DFT results

| Crystal | Space group | System | Method | Computed electronic band gap [eV] |
|---|---|---|---|---|
| Zn4S3Te | R3m | - | vdW-DF2 | 0.00 |
| Zn4SSeTe2 | I-42m | - | PBE0 | 2.53 |
| Mg$_{3}$CdO$_{4}$ | Pmmm, no. 47 | - | r²SCAN | 2.57 |
| half-Heusler ZrRhBi | - | +1% equibiaxial strain in (001) | GGA-PBEsol | 0.99 |
| Si$_{2}$CGe | P3m1, no. 156 | +0.8% equibiaxial strain in (0001) | HSEsol+SOC | 0.00 |
| Zr$_{2}$TaNbO$_{8}$F$_{2}$ | P2, no. 3 | +2.25% (001) biaxial strain, out-of-plane dimension fixed | r2SCAN+D3(BJ)-ATM | 3.64 |
| CaZrIr$_{2}$ | P4/mmm, no. 123 | - | HSEsol | 0.00 |
| MgSc$_{2}$ZrO | P4/mmm, no. 123 | - | SOGGA11 | 0.00 |
| MoF$_{5}$ | C2/c, no. 15 | - | HSE | 2.03 |
| Hg4OTe3 | P3m1 | - | HSE | 0.00 |
| BaCdGa | P6$_{3}$/mmc, no. 194 | - | r2SCAN+SOC | 0.00 |
| Sr$_{2}$CuGa | R3m, no. 160 | - | HSE | 0.00 |